We ran HSE06 on FeAl(BO₃)₂ (R3̄) and found that its computed minimum vertical gap between the valence and conduction bands is 3.82 eV.
We ran HSE06 on TlPuH₂Br₈ (P1̄) and found that its computed minimum vertical gap between the valence and conduction bands is 1.08 eV.
We ran HSE06 on Ag₂HfF₆ (silver hafnium fluoride) (P4₂/mnm) and found that its computed minimum vertical gap between the valence and conduction bands is 4.31 eV, its computed band gap including spin-orbit coupling is 4.23 eV and its computed smallest same-k valence-to-conduction gap with SOC is 4.23 eV.
We ran HSE06 on Na₂Cu₂USe₄ (sodium copper uranium selenide) (C2/m) and found that its computed minimum vertical gap between the valence and conduction bands is 1.74 eV.
We ran HSE06 on Cs₃GeS₃ (C2/m) and found that its computed minimum vertical gap between the valence and conduction bands is 3.22 eV and its computed band gap including spin-orbit coupling is 3.09 eV.
We ran HSE06 on Ba₃NbV₂O₉ (barium niobium vanadium oxide) (Cm) and found that its computed minimum vertical gap between the valence and conduction bands is 2.33 eV.
We ran r2SCAN+rVV10 on Na₃NdHo₂Se₆ (sodium neodymium holmium selenide) (C2/m) (remark: 4f levels left out) and found that its computed minimum vertical gap between the valence and conduction bands is 2.58 eV.
We ran HSE06 on BaAg₂VS₄ (barium silver vanadium sulfide) (I222) and found that its computed minimum vertical gap between the valence and conduction bands is 0.42 eV.